Computed values

the reaction CN* → C* + N* on Mo(110) precovered with 10.7 O per nm² (1.12 nm² cell) was studied in RPBE//rev-vdW-DF2 (remark: the layer rearranges into a higher form than its reference, and a lower one may exist; the layer has a lower arrangement that the search missed; the barrier may be far too high, as the path may not begin at the reactant's lowest pose; the surface itself rearranges), where its activation energy of the reverse reaction from the separately adsorbed products equals 2.40 eV.
Within rev-vdW-DF2, the dissociation of adsorbed SiH$_{3}$I into adsorbed SiH$_{3}$ and I on the Si-terminated (111) surface of C54-phase TiSi$_{2}$ with 15.4 preadsorbed Si atoms per nm² (surface cell area 1.36 nm²) (remark: this method missed its lab check on clean surfaces' barriers; the surface itself rearranges; the layer rearranges into a lower form than its reference; the layer is metastable) is found to have an activation energy of the reverse reaction from the separately adsorbed products of 1.97 eV.